Simulation summary

Compound; System; Functional; Remark; Result
OH-terminated amorphous InGaZnO4 (6.9 OH nm⁻²); "Si atom (in Cl4HOSi2; bonded to O, Cl and Si, and to O of the surface) of the adsorbed product of the step O-Si(SiCl3)Cl2* + H2O → O-Si(SiCl3)Cl(OH)* + HCl (earlier: Si2Cl6 binds at O-H and loses Cl as HCl; SiCl3 = trichlorosilyl), coverage 0.86 × 10¹⁴ cm⁻²"; r²SCAN on r²SCAN+rVV10 geometries; "one small patch, and a learned potential made the glass; the surface is metastable, as it has a lower form; the product may have lower forms"; "ground-state Bader charge of Si 2.57 e; QTAIM charge of Si in the presence of the core hole, including the hole's charge 1.92 e; ΔN_Bader of the adsorbate (core-hole state minus ground state, overestimates charge transfer) 0.28"
amorphous In-Ga-O with In:Ga = 1:1; "In atom (bonded to 6 O; 3.98 Å from the defect) at an O vacancy holding one H (charge -1; as H on metal; the missing O was bonded to 4 In; nearest metals In at 2.1 Å, In at 2.3 Å, In at 2.3 Å, In at 2.6 Å and Ga at 3.1 Å)"; LAK on r²SCAN geometries; "such values missed their lab check, which had only other elements; a learned potential made the glass; it may ionize in a larger cell; metals trap two of the electrons, and in HSE06 such forms are almost never as stable as charge +1; the sign means little, as η is near 1"; indium-115 quadrupolar coupling C_Q -95 MHz
monoclinic hafnia; C(O)-C(O) associate, charge -1, spin 1/2, on the O site with 4 Hf at a mean 2.20 Å and the O site with 3 Hf at a mean 2.08 Å, about C1 symmetry, nucleus: C with 1 C at 1.47 Å and 3 Hf at 2.14 to 2.23 Å, part of the defect and with the most spin; DD-PBE0 on HSE06 geometries; -; "¹³C isotropic hyperfine parameter a_iso 23.8 MHz; axial component b of the carbon-13 hyperfine tensor (A∥ = a + 2b) 32.9 MHz; site spin magnetisation (Voronoi-cell integration) 0.404 electrons"
gas-phase dissociative electron attachment e⁻ + FeCp → Fe + Cp⁻; -; ωB97M-V//ωB97X-D3(BJ); "not checked against measurements; unsure, as CCSD(T) disagrees; a ground state's spin is unsure"; Eth (thermochemical, 0 K) 0.56 eV